First-principles data

With PBEsol, we obtain for Ge substituting for As (site 1 of 2) in K2Mo3As3 in P-6m2 (1 in 12) a density of states within about 0.4 eV of the Fermi level of 0.542 states/eV per atom.

Calculations on tetragonal Ir5MgW4(110) in P4/mmm (slab thickness = 3.9 Å) with HISS yield a calculated band gap of 0.00 eV.

Calculations on FeCo5Ga4 in P4/mmm with PBEsol (remark: without LO-TO splitting) yield a highest zone-center phonon frequency of 287 cm⁻¹.

With HSE06, we obtain for a Ge substitutional on As (next to 4 Al) in hexagonal Al2As3Ga in P6_3mc (1 of 24 replaced) a calculated widest gap near the Fermi level of 1.488 eV and a calculated gap between filled and empty levels of 0.000 eV.

With PET-OMat-S (machine-learned potential), we obtain for a neutral Rh-on-Nb antisite (8-fold site) in Nb6WRh in I4/mmm (32-atom cell, from the pure elements) a formation energy of -0.52 eV.

With LAK, we obtain for cubic FeMg3O4 in Pm-3m a density of states within about 0.4 eV of the Fermi level of 0.321 states/eV per atom, a spin polarisation near the Fermi level of -100 % and a largest spin moment on one atom of 3.672 μB.

With PBEsol, we obtain for a neutral Br vacancy in cubic Br6Fr2Pd in Fm-3m (36 atoms per supercell) a net spin moment of the cell of 1 μB and a largest spin moment on one atom of 0.379 μB.

Calculations on trigonal V2W in P-3m1 with PBEsol (remark: without LO-TO splitting) yield a highest zone-center phonon frequency of 254 cm⁻¹.